{"formula": "tetragonal Al₂CLaMn₂", "sg": "P4/mmm", "xc": "DFT-PBEsol", "magnetization M [μB/atom]": 0.26}